Relaxed structures from a DFT study of these cases:
- an N vacancy with added OH near the interface of Si3N4 on Si(001)
- an N vacancy near the interface of Si3N4 on Si(001)

They can include metastable forms and reference structures, such as a clean host or a free molecule. Learned potentials proposed many of the starting structures, and made any amorphous part.

A periodic cell (H19N71OSi163), relaxed in r2SCAN:
254
Lattice="11.5491 0 0 0 11.5491 0 0.5542 0.4135 28.1478" pbc="T T T"
N 6.872 3.518 0.032
N 11.419 5.007 0.071
Si 6.587 8.935 0.05
N 6.586 10.625 0.133
H 0.119 5.974 0.245
N 4.048 3.924 0.465
N 4.176 0.208 0.576
Si 9.732 0.445 0.804
Si 9.946 4.536 0.972
Si 9.735 8.452 0.983
Si 2.487 3.454 1.139
Si 5.65 3.792 1.216
Si 2.564 11.513 1.239
Si 2.814 7.725 1.323
Si 5.663 11.403 1.417
Si 5.213 7.829 1.542
Si 9.974 2.361 2.219
Si 2.124 5.665 2.339
Si 9.774 6.373 2.37
Si 5.883 5.805 2.507
Si 9.629 10.198 2.486
Si 5.992 1.913 2.578
Si 2.16 9.636 2.577
Si 2.264 1.804 2.7
Si 5.713 9.669 2.932
Si 8.032 2.172 3.719
Si 0.181 6.058 3.703
Si 0.199 2.152 3.791
Si 7.87 6.055 3.767
Si 0.093 9.888 3.772
Si 3.96 5.779 3.885
Si 4.138 1.94 4.049
Si 7.818 9.853 3.954
Si 3.833 9.74 4.219
Si 0.166 4.115 5.113
Si 7.911 4.087 5.113
Si 0.148 7.932 5.146
Si 0.144 0.232 5.197
Si 7.871 0.285 5.214
Si 7.837 7.892 5.24
Si 4.028 3.936 5.297
Si 3.933 7.708 5.319
Si 3.981 0.135 5.484
Si 9.803 4.074 6.516
Si 9.776 0.203 6.593
Si 2.044 4.045 6.563
Si 5.998 4.046 6.556
Si 2.002 7.861 6.615
Si 5.912 7.854 6.599
Si 9.784 7.875 6.56
Si 1.992 0.22 6.684
Si 5.986 0.209 6.67
Si 9.77 2.17 7.918
Si 9.773 5.961 7.939
Si 9.756 9.801 7.942
Si 2.009 2.169 7.985
Si 5.941 2.163 7.974
Si 2.025 5.946 7.96
Si 5.934 5.945 7.955
Si 2.035 9.789 7.97
Si 5.937 9.787 7.959
Si 3.975 2.178 9.295
Si 7.862 2.173 9.321
Si 11.648 2.176 9.341
Si 3.977 5.977 9.288
Si 7.841 5.963 9.319
Si 11.674 5.954 9.329
Si 3.99 9.808 9.296
Si 7.831 9.78 9.338
Si 11.666 9.793 9.325
Si 3.989 0.213 10.6
Si 7.851 0.219 10.623
Si 11.684 0.21 10.625
Si 3.957 4.09 10.685
Si 7.809 4.081 10.731
Si 11.668 4.081 10.736
Si 3.97 7.882 10.682
Si 7.785 7.854 10.717
Si 11.648 7.869 10.695
Si 5.908 0.248 11.951
Si 2.075 0.252 11.959
Si 9.711 7.835 12.047
Si 2.034 7.916 12.04
Si 9.775 11.709 11.976
Si 2.061 4.129 12.087
Si 5.844 4.106 12.088
Si 9.74 4.09 12.076
Si 5.848 7.837 12.118
Si 9.792 2.095 13.29
Si 9.759 9.778 13.337
Si 2.041 9.899 13.32
Si 5.938 9.883 13.291
Si 5.841 2.141 13.372
Si 2.128 2.154 13.363
Si 2.015 6.048 13.491
Si 9.647 5.976 13.508
Si 5.714 5.93 13.614
Si 7.84 2.018 14.549
Si 11.735 2.073 14.618
Si 4.007 10.059 14.581
Si 7.841 9.749 14.677
Si 11.672 9.798 14.697
Si 11.605 6.033 14.822
Si 3.972 2.167 14.854
Si 7.703 5.858 14.905
Si 3.754 6.027 15.098
Si 4.075 8.241 15.934
Si 7.851 11.715 15.949
Si 11.701 3.972 15.98
Si 11.594 11.739 16.006
Si 7.892 3.753 16.071
Si 7.754 7.869 16.137
Si 3.961 0.24 16.203
Si 11.805 7.974 16.213
Si 3.981 3.158 17.026
H 9.594 9.786 17.168
Si 9.689 0.695 17.323
Si 9.853 3.186 17.258
Si 2.056 4.415 17.277
Si 9.725 8.292 17.308
Si 5.879 8.492 17.436
Si 2.345 8.582 17.402
Si 1.881 11.63 17.442
Si 6.039 11.65 17.42
Si 6.294 3.125 17.702
H 3.677 1.994 17.94
N 6.062 10.076 18.192
N 2.076 10.108 18.275
N 6.423 1.461 18.504
O 1.31 1.131 18.631
N 2.762 7.347 18.565
H 6.375 6.602 18.731
N 5.652 7.315 18.697
N 9.842 4.001 18.852
N 1.37 4.645 18.897
H 6.802 10.018 18.903
N 6.71 4.292 18.969
H 11.587 7.163 18.97
Si 4.199 6.781 19.406
N 4.055 5.042 19.453
N 11.126 9.878 19.493
Si 9.91 11.136 19.473
Si 1.369 7.264 19.599
Si 9.829 8.685 19.616
Si 8.285 4.042 19.689
Si 11.383 4.231 19.691
Si 1.249 10.086 19.836
N 8.725 10.025 20.122
Si 0.697 1.223 20.166
Si 5.419 4.243 20.199
Si 6.5 1.626 20.251
Si 2.509 4.852 20.291
N 10.596 0.786 20.437
N 7.89 2.593 20.64
N 0.563 2.885 20.569
N 1.66 8.673 20.585
H 9.983 1.559 20.677
N 5.171 2.643 20.706
N 1.801 6.286 20.884
H 4.045 10.217 20.897
N 1.584 11.445 20.915
N 9.337 7.727 20.995
N 8.448 5.028 21.097
H 6.14 8.586 21.101
N 11.011 5.032 21.224
N 4.207 7.133 21.184
N 6.055 0.506 21.531
H 6.571 5.747 21.593
Si 2.634 7.692 21.563
Si 8.374 9.166 21.615
N 5.834 5.056 21.667
Si 9.659 6.121 21.682
N 3.153 4.313 21.817
N 6.651 9.152 21.778
N 4.035 10.349 21.911
Si 11.316 3.467 21.995
Si 8.351 3.576 22.009
Si 4.938 1.741 22.164
Si 4.341 5.662 22.213
Si 5.747 10.521 22.319
Si 2.696 11.413 22.281
N 3.225 1.518 22.375
N 9.849 2.785 22.386
H 11.642 8.746 22.504
Si 2.565 3.052 22.84
H 11.074 11.502 22.806
N 11.356 7.948 23.061
N 2.468 8.053 23.148
N 0.872 2.99 23.176
N 9.006 9.504 23.238
N 9.351 6.377 23.424
N 8.037 3.774 23.715
N 5.487 2.002 23.82
Si 9.864 8.053 23.84
N 10.939 11.479 23.817
N 8.271 0.914 23.853
Si 9.158 2.383 23.899
N 4.267 5.907 23.913
Si 1.15 7.401 23.947
N 2.157 10.798 23.862
N 6.099 10.788 24.023
N 1.403 5.755 24.071
Si 9.272 11.047 24.183
H 4.491 7.892 24.258
Si 6.635 0.852 24.448
N 3.119 3.491 24.379
Si 2.717 9.207 24.364
H 0.64 5.239 24.502
Si 8.44 5.292 24.484
Si 2.867 5.17 24.736
N 4.352 8.783 24.725
Si 12.028 2.716 24.813
Si 0.839 11.504 24.792
N 7.09 6.268 24.888
Si 5.541 5.605 25.02
N 10.326 2.474 25.068
Si 4.508 2.763 25.072
Si 5.605 9.739 25.309
N 1.441 8.391 25.355
N 1.329 1.461 25.525
N 10.132 8.368 25.567
N 5.275 4.108 25.796
N 11.988 4.063 25.87
N 8.844 10.812 25.86
N 9.152 4.843 26.019
N 6.612 0.985 26.192
Si 10.355 3.688 26.246
N 11.919 10.684 26.163
N 3.958 1.702 26.314
N 7.018 8.814 26.288
Si 11.697 9.006 26.283
Si 6.809 7.048 26.445
Si 8.853 9.201 26.362
N 2.846 5.319 26.474
N 4.788 10.551 26.537
N 5.234 6.489 26.567
Si 2.336 1.697 26.934
Si 5.069 0.61 27.005
H 4.084 10.009 27.018
Si 8.035 11.918 27.036
Si 1.444 4.557 27.139
Si 4.47 5.04 27.067
H 10.346 3.233 27.634
Si 8.612 5.053 27.682
N 7.832 6.56 27.689
Si 12.023 11.057 27.839
N 9.066 1.32 27.893
N 2.08 3.166 27.924
H 2.993 8.327 28.039
N 11.629 9.226 28.049
N 2.061 11.87 27.994
H 7.757 2.961 28.124
H 8.422 7.289 28.078
N 8.867 8.983 28.072

A periodic cell (H19N71OSi163, charge -1, net moment 1 μB), relaxed in r2SCAN:
254
Lattice="11.5491 0 0 0 11.5491 0 0.5542 0.4135 28.1478" pbc="T T T"
N 6.861 3.516 0.022
N 11.403 5.006 0.07
Si 6.576 8.933 0.051
N 6.572 10.622 0.123
H 0.12 5.965 0.261
N 4.042 3.913 0.462
N 4.169 0.206 0.571
Si 9.723 0.439 0.804
Si 9.933 4.537 0.976
Si 9.723 8.446 0.985
Si 2.481 3.449 1.142
Si 5.645 3.786 1.214
Si 2.559 11.507 1.239
Si 2.82 7.72 1.321
Si 5.657 11.402 1.414
Si 5.214 7.821 1.543
Si 9.974 2.359 2.216
Si 2.129 5.66 2.337
Si 9.774 6.373 2.372
Si 5.89 5.798 2.506
Si 9.633 10.195 2.483
Si 5.997 1.91 2.576
Si 2.167 9.629 2.574
Si 2.269 1.798 2.699
Si 5.722 9.666 2.927
Si 8.04 2.166 3.717
Si 0.19 6.056 3.698
Si 0.206 2.151 3.784
Si 7.876 6.048 3.768
Si 0.103 9.884 3.765
Si 3.968 5.775 3.882
Si 4.146 1.936 4.047
Si 7.827 9.848 3.95
Si 3.844 9.733 4.215
Si 0.187 4.113 5.108
Si 7.932 4.081 5.115
Si 0.17 7.928 5.141
Si 0.168 0.23 5.187
Si 7.895 0.277 5.215
Si 7.856 7.889 5.239
Si 4.046 3.932 5.298
Si 3.95 7.703 5.319
Si 4.004 0.127 5.48
Si 9.832 4.071 6.514
Si 9.812 0.197 6.585
Si 2.065 4.041 6.564
Si 6.02 4.042 6.554
Si 5.932 7.85 6.596
Si 2.021 7.856 6.615
Si 9.81 7.872 6.551
Si 2.014 0.213 6.678
Si 6.01 0.202 6.668
Si 9.814 2.162 7.907
Si 9.809 5.963 7.932
Si 9.807 9.796 7.931
Si 2.043 2.162 7.98
Si 5.974 2.158 7.97
Si 2.054 5.944 7.961
Si 5.964 5.942 7.95
Si 2.067 9.786 7.966
Si 5.97 9.778 7.959
Si 4.01 2.169 9.291
Si 7.909 2.166 9.303
Si 11.688 2.168 9.341
Si 4.011 5.976 9.285
Si 7.879 5.968 9.305
Si 11.708 5.956 9.334
Si 4.018 9.802 9.294
Si 7.888 9.783 9.314
Si 11.711 9.777 9.338
Si 4.017 0.206 10.599
Si 7.885 0.212 10.607
Si 11.714 0.2 10.628
Si 4.003 4.085 10.675
Si 7.873 4.076 10.702
Si 11.714 4.08 10.733
Si 4.015 7.879 10.684
Si 7.866 7.869 10.697
Si 11.72 7.856 10.728
Si 5.944 0.26 11.935
Si 2.103 0.235 11.961
Si 5.917 4.1 12.039
Si 9.795 11.701 11.968
Si 2.111 4.11 12.081
Si 9.789 4.086 12.073
Si 9.776 7.82 12.066
Si 2.113 7.879 12.095
Si 5.932 7.906 12.064
Si 9.806 2.087 13.277
Si 5.862 2.152 13.346
Si 9.766 9.775 13.337
Si 2.067 9.889 13.334
Si 5.947 9.921 13.307
Si 2.152 2.141 13.353
Si 5.936 5.987 13.47
Si 9.785 5.957 13.537
Si 2.145 5.983 13.555
Si 7.851 2.033 14.542
Si 11.741 2.053 14.602
Si 4.008 10.121 14.623
Si 7.849 9.773 14.69
Si 11.681 9.775 14.689
Si 3.996 2.267 14.842
Si 7.817 5.88 14.897
Si 11.734 5.963 14.908
Si 4.104 6.071 14.968
Si 4.126 8.274 15.961
Si 7.824 11.743 15.96
Si 11.558 11.719 15.979
Si 7.898 3.773 16.064
Si 11.726 3.873 16.053
Si 7.762 7.891 16.145
Si 3.901 0.364 16.232
Si 11.827 7.96 16.215
Si 4.125 4.108 16.406
H 9.619 9.78 17.181
Si 9.667 0.689 17.338
Si 9.826 3.165 17.267
Si 9.742 8.284 17.301
Si 2.346 8.565 17.395
Si 5.973 11.726 17.393
Si 2.014 3.845 17.498
Si 5.895 8.55 17.471
Si 1.799 11.61 17.456
Si 6.193 3.273 17.621
H 2.395 2.473 17.914
N 6.044 10.154 18.195
N 2.067 10.09 18.266
N 6.264 1.583 18.446
N 2.754 7.343 18.565
O 1.046 0.925 18.696
N 5.643 7.375 18.736
H 6.388 6.687 18.811
N 9.81 3.995 18.858
H 6.795 10.118 18.897
N 6.667 4.34 18.965
N 1.337 4.617 18.967
H 11.575 7.166 18.96
Si 4.185 6.804 19.417
N 4.029 5.07 19.468
N 11.1 9.867 19.502
Si 9.863 11.108 19.489
Si 1.356 7.263 19.591
Si 9.818 8.656 19.609
Si 8.245 4.049 19.675
Si 11.349 4.189 19.718
Si 1.227 10.09 19.826
N 8.68 9.973 20.089
Si 6.422 1.671 20.207
Si 5.389 4.274 20.203
Si 0.565 1.145 20.253
Si 2.482 4.883 20.303
N 10.481 0.689 20.573
N 7.832 2.6 20.618
N 0.462 2.808 20.588
N 1.645 8.68 20.574
N 5.116 2.679 20.716
H 9.876 1.46 20.841
N 1.765 6.306 20.899
H 3.999 10.217 20.904
N 9.32 7.706 20.995
N 1.538 11.419 20.964
N 8.419 5.02 21.096
H 6.122 8.622 21.058
N 10.986 5.005 21.245
N 4.179 7.144 21.199
N 6.005 0.521 21.492
H 6.534 5.77 21.614
Si 2.605 7.707 21.565
Si 8.348 9.148 21.601
N 5.806 5.069 21.683
Si 9.637 6.102 21.685
N 3.111 4.324 21.827
N 6.623 9.157 21.768
N 4.006 10.35 21.917
Si 11.267 3.438 22.008
Si 8.303 3.566 22
Si 4.902 1.75 22.158
Si 4.306 5.67 22.22
Si 5.721 10.533 22.298
Si 2.668 11.409 22.302
N 3.193 1.519 22.382
N 9.794 2.765 22.388
H 11.617 8.728 22.485
Si 2.529 3.053 22.84
H 11.05 11.481 22.809
N 11.334 7.945 23.063
N 0.836 2.982 23.185
N 2.441 8.06 23.153
N 8.981 9.496 23.227
N 9.327 6.371 23.424
N 7.997 3.773 23.715
N 5.461 1.999 23.815
Si 9.841 8.048 23.835
N 10.917 11.468 23.822
N 8.242 0.908 23.851
Si 9.116 2.383 23.905
N 4.236 5.909 23.921
Si 1.127 7.401 23.95
N 2.143 10.798 23.886
N 6.073 10.79 24.007
N 1.377 5.755 24.081
Si 9.248 11.041 24.175
H 4.47 7.891 24.254
Si 6.608 0.849 24.444
N 3.089 3.488 24.381
Si 2.697 9.204 24.376
H 0.611 5.239 24.505
Si 8.411 5.291 24.482
Si 2.84 5.167 24.742
N 4.333 8.777 24.729
Si 11.999 2.709 24.821
Si 0.814 11.498 24.801
N 7.063 6.269 24.883
Si 5.516 5.604 25.02
N 10.294 2.476 25.067
Si 4.482 2.76 25.068
Si 5.588 9.738 25.298
N 1.421 8.385 25.362
N 1.3 1.456 25.534
N 10.112 8.364 25.562
N 5.252 4.104 25.79
N 11.964 4.055 25.879
N 8.821 10.806 25.852
N 9.13 4.846 26.013
N 6.595 0.985 26.186
Si 10.328 3.689 26.247
N 11.894 10.678 26.171
N 3.938 1.697 26.31
N 7.001 8.811 26.281
Si 11.676 9 26.287
Si 6.787 7.048 26.442
Si 8.834 9.196 26.358
N 2.827 5.312 26.48
N 4.774 10.552 26.527
N 5.214 6.484 26.569
Si 2.317 1.691 26.938
Si 5.054 0.608 27.002
H 4.078 10.004 27.016
Si 8.021 11.914 27.029
Si 1.426 4.549 27.145
Si 4.453 5.033 27.068
H 10.304 3.232 27.633
Si 8.598 5.057 27.681
N 7.815 6.561 27.682
Si 12.011 11.048 27.846
N 9.059 1.309 27.886
N 2.067 3.159 27.927
H 2.997 8.324 28.037
N 2.051 11.861 27.995
H 7.748 2.96 28.115
H 8.402 7.291 28.074
N 8.855 8.982 28.068
N 11.618 9.213 28.051

A periodic cell (H19N71OSi163, charge -1, net moment 1 μB), relaxed in r2SCAN:
254
Lattice="11.5491 0 0 0 11.5491 0 0.5542 0.4135 28.1478" pbc="T T T"
N 6.847 3.523 0.016
Si 6.561 8.942 0.048
N 11.387 5.017 0.069
N 6.554 10.63 0.118
H 0.102 5.977 0.259
N 4.03 3.923 0.454
N 4.157 0.217 0.566
Si 9.71 0.444 0.799
Si 9.92 4.548 0.98
Si 9.714 8.449 0.979
Si 2.471 3.458 1.141
Si 5.632 3.792 1.21
Si 2.55 11.515 1.239
Si 2.82 7.725 1.324
Si 5.646 11.41 1.41
Si 5.212 7.827 1.547
Si 9.971 2.362 2.215
Si 2.129 5.664 2.34
Si 9.772 6.381 2.376
Si 5.888 5.801 2.506
Si 9.633 10.198 2.481
Si 5.994 1.915 2.573
Si 2.17 9.634 2.576
Si 2.27 1.804 2.7
Si 5.722 9.674 2.926
Si 8.04 2.163 3.717
Si 0.192 6.056 3.698
Si 0.207 2.148 3.784
Si 7.877 6.045 3.769
Si 0.107 9.884 3.764
Si 3.971 5.773 3.885
Si 4.149 1.935 4.049
Si 7.83 9.847 3.95
Si 3.848 9.732 4.218
Si 0.201 4.11 5.106
Si 7.944 4.078 5.116
Si 0.184 7.927 5.141
Si 0.179 0.226 5.191
Si 7.906 0.272 5.22
Si 7.865 7.886 5.239
Si 4.06 3.93 5.301
Si 3.961 7.7 5.321
Si 4.017 0.125 5.486
Si 9.85 4.061 6.509
Si 9.826 7.863 6.548
Si 9.825 0.186 6.592
Si 2.08 4.033 6.566
Si 6.037 4.038 6.56
Si 2.035 7.847 6.618
Si 5.945 7.842 6.6
Si 2.028 0.204 6.685
Si 6.026 0.194 6.678
Si 9.841 2.156 7.907
Si 9.841 5.952 7.924
Si 9.829 9.779 7.936
Si 2.067 2.155 7.984
Si 6.001 2.154 7.976
Si 2.08 5.934 7.964
Si 5.992 5.937 7.96
Si 2.088 9.773 7.971
Si 5.993 9.765 7.966
Si 4.037 2.16 9.296
Si 7.942 2.162 9.306
Si 11.714 2.156 9.346
Si 0.185 5.939 9.335
Si 4.037 5.962 9.293
Si 7.922 5.956 9.301
Si 0.187 9.757 9.345
Si 4.041 9.782 9.302
Si 7.913 9.755 9.324
Si 4.051 0.192 10.596
Si 7.929 0.196 10.592
Si 11.747 0.185 10.627
Si 4.035 4.073 10.687
Si 7.918 4.077 10.709
Si 11.748 4.067 10.74
Si 7.922 7.834 10.717
Si 11.755 7.831 10.737
Si 4.05 7.86 10.699
Si 5.992 0.231 11.911
Si 2.138 0.219 11.958
Si 5.96 4.09 12.039
Si 9.831 11.688 11.967
Si 2.142 4.091 12.096
Si 9.832 4.086 12.089
Si 2.144 7.849 12.109
Si 5.979 7.838 12.068
Si 9.834 7.808 12.105
Si 6.064 9.868 13.248
Si 5.93 2.128 13.309
Si 9.838 2.075 13.268
Si 2.117 9.869 13.325
Si 2.179 2.117 13.359
Si 9.849 9.781 13.363
Si 5.939 5.938 13.528
Si 9.844 5.941 13.585
Si 2.175 5.955 13.588
Si 7.896 2.011 14.545
Si 4.129 9.999 14.509
Si 11.754 2.05 14.603
Si 7.922 9.76 14.696
Si 11.762 9.831 14.734
Si 4.074 2.21 14.782
Si 7.852 5.856 14.911
Si 11.801 5.963 14.986
Si 4.088 5.982 15.067
Si 4.116 0.234 16.034
Si 4.159 8.252 15.974
Si 7.937 11.731 15.979
Si 7.906 3.75 16.069
Si 11.758 3.831 16.096
Si 7.806 7.872 16.144
Si 11.681 11.775 16.066
Si 0.337 8.022 16.248
Si 4.096 3.919 16.486
H 9.621 9.793 17.194
Si 2.135 0.277 17.295
Si 9.83 3.165 17.276
Si 9.778 8.3 17.296
Si 9.749 0.706 17.399
Si 2.4 8.749 17.41
Si 6.074 11.697 17.378
Si 5.943 8.536 17.47
Si 6.205 3.234 17.628
Si 1.985 3.42 17.594
O 2.189 1.805 18.024
N 6.095 10.137 18.189
N 2.127 10.336 18.291
N 6.285 1.558 18.448
N 2.812 7.452 18.525
H 6.417 6.679 18.826
H 11.625 7.153 18.841
N 5.688 7.384 18.755
N 9.795 4.007 18.859
H 6.834 10.088 18.905
H 11.864 0.768 18.967
N 6.668 4.328 18.956
N 1.382 4.378 18.984
N 4.038 5.106 19.435
Si 4.205 6.841 19.404
Si 1.381 7.34 19.497
N 11.067 9.898 19.52
Si 9.802 8.655 19.604
Si 9.793 11.111 19.575
Si 8.239 4.049 19.687
Si 11.328 4.136 19.733
Si 1.202 10.18 19.796
N 8.617 9.925 20.057
Si 6.405 1.677 20.209
Si 5.38 4.29 20.184
Si 2.492 4.89 20.251
Si 11.834 1.074 20.422
N 1.641 8.736 20.502
N 7.808 2.611 20.642
N 11.843 2.737 20.62
N 5.096 2.695 20.7
N 1.754 6.333 20.777
N 10.257 0.542 20.883
H 3.967 10.268 20.877
N 9.301 7.702 20.991
H 6.084 8.642 21.046
N 1.466 11.469 20.976
N 8.402 5.03 21.104
H 9.645 1.3 21.175
N 10.984 5.012 21.239
N 4.156 7.169 21.186
N 5.979 0.535 21.49
Si 2.572 7.733 21.508
H 6.509 5.792 21.605
Si 8.308 9.136 21.596
N 5.781 5.089 21.669
Si 9.629 6.108 21.684
N 3.076 4.36 21.805
N 6.581 9.165 21.766
N 3.965 10.387 21.893
Si 11.211 3.458 22.035
Si 8.25 3.592 22.027
Si 4.875 1.771 22.148
Si 4.279 5.696 22.206
Si 5.684 10.548 22.292
Si 2.633 11.448 22.293
N 3.166 1.551 22.37
N 9.74 2.814 22.441
H 11.577 8.751 22.476
Si 2.499 3.084 22.825
H 11.002 11.465 22.822
N 11.301 7.954 23.038
N 2.399 8.081 23.1
N 0.806 3 23.187
N 8.948 9.502 23.219
N 9.311 6.375 23.425
N 7.933 3.795 23.745
N 5.433 2.011 23.807
Si 9.815 8.058 23.828
N 10.889 11.469 23.837
N 8.212 0.925 23.858
Si 9.065 2.411 23.944
N 4.215 5.931 23.91
Si 1.099 7.414 23.918
N 2.115 10.821 23.87
N 6.041 10.803 24
N 1.357 5.77 24.064
H 4.442 7.901 24.234
Si 9.218 11.052 24.173
Si 2.667 9.218 24.335
Si 6.577 0.86 24.441
N 3.069 3.51 24.364
H 0.593 5.256 24.496
Si 8.386 5.311 24.491
Si 2.82 5.186 24.734
N 4.302 8.793 24.698
Si 11.971 2.721 24.825
Si 0.791 11.511 24.802
N 7.041 6.294 24.884
Si 5.494 5.624 25.012
N 10.264 2.489 25.086
Si 4.457 2.776 25.058
N 1.398 8.399 25.327
Si 5.555 9.748 25.289
N 1.277 1.47 25.535
N 10.094 8.378 25.552
N 5.229 4.121 25.779
N 8.797 10.815 25.849
N 11.946 4.071 25.877
N 9.115 4.87 26.02
N 6.572 0.994 26.183
N 11.891 10.684 26.171
N 3.916 1.713 26.304
Si 10.311 3.711 26.256
N 6.978 8.824 26.281
Si 11.663 9.007 26.274
Si 6.762 7.064 26.445
Si 8.816 9.206 26.354
N 2.807 5.326 26.473
N 4.744 10.563 26.519
N 5.189 6.5 26.563
Si 2.298 1.702 26.938
Si 5.031 0.619 26.996
H 4.045 10.019 27.007
Si 8.001 11.923 27.026
Si 1.409 4.561 27.144
Si 4.434 5.046 27.062
H 10.291 3.253 27.642
Si 8.58 5.072 27.687
N 7.788 6.572 27.686
Si 12.001 11.05 27.845
N 9.043 1.314 27.884
N 2.051 3.172 27.926
H 2.994 8.327 28.041
N 11.607 9.212 28.041
N 2.038 11.871 27.996
H 7.738 2.968 28.109
H 8.375 7.303 28.078
N 8.842 8.989 28.064
